Q: What does r²SCAN+rVV10 give for a short-circuited ZrB2(0001)/Hf0.5Zr0.5O2(001)/ZrB2(0001) capacitor with a polar Pca2_1 film and B-terminated electrodes (8 cation planes thick, ordered alloy, AlB2-type ZrB2 strained to fit the film, abrupt single-domain model, polarization counted from cubic fluorite, at the interface that the polarization points toward) (remark: not checked against measurements; the film reconstructed here)?
A: The areal density of Zr(film)–B(electrode) contacts is 16.4 per nm², the smallest interatomic separation between film-side Zr and electrode-side B is 2.45 Å, the average Zr(film)–B(electrode) contact distance is 2.70 Å, the areal density of Hf(film)–Zr(electrode) contacts is 3.8 per nm², the smallest interatomic separation between film-side Hf and electrode-side Zr is 3.78 Å and the average Hf(film)–Zr(electrode) contact distance is 4.01 Å.